DFT results

Task: estimate the r2SCAN meta-GGA result for K₂Sr₂Si₂O₇ in P3̄1m.
Answer: shear modulus 39 GPa and Young's modulus 102 GPa

Task: estimate the r2SCAN meta-GGA result for MnAl2Si in P42/mnm.
Answer: shear modulus 90 GPa and Young's modulus 219 GPa

Q: What does r2SCAN+rVV10 give for LiAu₂Ga₂ in Pmmn?
A: The shear modulus is 20 GPa and the Young's modulus is 57 GPa.

Q: What does r2SCAN+rVV10 give for Sc₂BiAs in P6₃/mmc?
A: The shear modulus is 47 GPa and the Young's modulus is 118 GPa.

Q: What does r2SCAN+rVV10 give for alpha-cadmium sulfate?
A: The shear modulus is 31 GPa and the Young's modulus is 83 GPa.

Task: estimate the r2SCAN+D4 result for silicon diselenide (SiSe₂) in P2₁/c.
Answer: shear modulus 8 GPa and Young's modulus 20 GPa

Task: estimate the GGA-PBEsol result for ZnAlPS in R3m.
Answer: shear modulus 40 GPa and Young's modulus 104 GPa

Q: What does r2SCAN meta-GGA give for ordered Ag₂Te₀.₅Se₂.₅ in P1?
A: The shear modulus is 7 GPa and the Young's modulus is 20 GPa.

Q: What does r2SCAN meta-GGA give for Ni2In-type MnPtGa?
A: The shear modulus is 49 GPa and the Young's modulus is 132 GPa.

Q: What does r2SCAN meta-GGA give for ThCr2Si2-type PrNi₂As₂?
A: The shear modulus is 55 GPa and the Young's modulus is 141 GPa.

Q: What does r2SCAN meta-GGA give for AgCrSnSe₂S₂ in Imm2?
A: The shear modulus is 27 GPa and the Young's modulus is 72 GPa.

Task: estimate the r2SCAN meta-GGA result for Y₅Zn₂Sb in I4/mcm.
Answer: shear modulus 35 GPa and Young's modulus 89 GPa

Task: estimate the r2SCAN meta-GGA result for Hf₃ZnN in Cmcm.
Answer: shear modulus 104 GPa and Young's modulus 256 GPa

Task: estimate the r2SCAN meta-GGA result for BYF (BaY₂F₈) in C2/m.
Answer: shear modulus 38 GPa and Young's modulus 99 GPa

Q: What does r2SCAN meta-GGA give for Ca₃Ni₄Sn₄ in I4̄3m?
A: The shear modulus is 29 GPa and the Young's modulus is 77 GPa.

Task: estimate the r2SCAN meta-GGA result for MnCoAs in Pnma.
Answer: shear modulus 66 GPa and Young's modulus 160 GPa

Task: estimate the r2SCAN+rVV10 result for ximengite (bismuth phosphate).
Answer: shear modulus 45 GPa and Young's modulus 112 GPa

Q: What does r2SCAN meta-GGA give for Fe₃Co₄Si in R3̄m?
A: The shear modulus is 121 GPa and the Young's modulus is 304 GPa.

Task: estimate the r2SCAN meta-GGA result for LaHgAl in C2/m.
Answer: shear modulus 38 GPa and Young's modulus 96 GPa

Task: estimate the r2SCAN+rVV10 result for Sb(TeO3)Cl in Pnma.
Answer: shear modulus 14 GPa and Young's modulus 37 GPa

Task: estimate the r2SCAN meta-GGA result for AgReO4 in I41/a.
Answer: shear modulus 13 GPa and Young's modulus 36 GPa

Task: estimate the r2SCAN+rVV10 result for NaYS2 in R-3m.
Answer: shear modulus 35 GPa and Young's modulus 86 GPa

Task: estimate the r2SCAN meta-GGA result for USn3 in Pm-3m.
Answer: shear modulus 30 GPa and Young's modulus 78 GPa

Q: What does r2SCAN+rVV10 give for SiAsS in P1̄?
A: The shear modulus is 13 GPa and the Young's modulus is 34 GPa.

Task: estimate the r2SCAN meta-GGA result for SrNiSn₂ in Cmcm.
Answer: shear modulus 32 GPa and Young's modulus 83 GPa

Q: What does r2SCAN meta-GGA give for Hf₃Al₃C₅ in P6₃/mmc?
A: The shear modulus is 174 GPa and the Young's modulus is 411 GPa.

Task: estimate the r2SCAN+rVV10 result for ordered Mg₀.₇₅Zn₀.₂₅Te in P4̄3m.
Answer: shear modulus 15 GPa and Young's modulus 40 GPa

Task: estimate the r2SCAN+rVV10 result for BiSc2O2 in I4/mmm.
Answer: shear modulus 38 GPa and Young's modulus 101 GPa

Task: estimate the r2SCAN meta-GGA result for Hf₂ZnC in Cmcm.
Answer: shear modulus 81 GPa and Young's modulus 205 GPa

Task: estimate the r2SCAN meta-GGA result for BaPd₂O₄ in I4₁/a.
Answer: shear modulus 25 GPa and Young's modulus 68 GPa

Task: estimate the r2SCAN meta-GGA result for In₆Ti₂O₁₃ in R3̄.
Answer: shear modulus 56 GPa and Young's modulus 150 GPa

Task: estimate the r2SCAN meta-GGA result for LiTi₃N₂ in P6₃/mmc.
Answer: shear modulus 36 GPa and Young's modulus 96 GPa